Simulation summary

According to r2SCAN, triclinic NaLiBe3O4 in P-1 has a B0 of 146 GPa.

At the r2SCAN level, trigonal SrSc2AsS2 in P-3m1 shows a B0 of 79 GPa.